{"compound": "RhV₂Ge", "space_group": "P2₁/m, #11", "method": "r²SCAN+SOC", "orbital moments (spins along [−0.05 0 1], Rh) [μB]": 0.022}
{"compound": "Y4PtBi", "space_group": "P21/m", "method": "r2SCAN", "energy above hull [meV/atom]": 64, "cohesive energy [eV/atom]": 4.91, "states at Fermi level [per eV per atom]": 0.44, "unenhanced Sommerfeld coefficient [mJ/(mol K²)]": 6.24, "density [g/cm³]": 7.40, "formation energy with spin-orbit coupling [eV/atom]": -0.826}
{"compound": "MnHf₃Sc₃Sb₂", "space_group": "P6̄2m, #189", "method": "r²SCAN+SOC", "orbital moments (spins along c, Sc) [μB]": 0.005, "orbital moments (spins along c, Mn) [μB]": -0.036, "orbital moments (spins along a, Sc) [μB]": 0.014, "orbital moments (spins along a, Mn) [μB]": -0.034}
{"compound": "HfHgCsTe₃", "space_group": "P1̄, #2", "method": "r²SCAN+rVV10", "field gradient Vzz (Hg) [×10²¹ V/m²]": -22.6, "field gradient's asymmetry (Hg)": 0.43}